Simulation summary

Crystal & Symmetry & System & Theory & Relaxation volume change ΔV$_{rel}$ on pairing [Å^3] & Maximum displacement d$_{max}$ of the host atoms [Å] & Ti Bader charge [e] & d$_{min}$(Ti-Cu) [Å] & Distance of the titanium atom from its nominal lattice position [Å] & Cl Bader charge [e] \\
\hline
cubic Cu & Fm-3m & Ti_Cu–Cl_Cu defect pair, 108-site supercell, 4.00 Å apart, on lattice sites 3.57 Å apart, sharing no host neighbours & DFT (r2SCAN) & 0.8 & 0.13 & 1.38 & 2.56 & 0.04 & -0.60 \\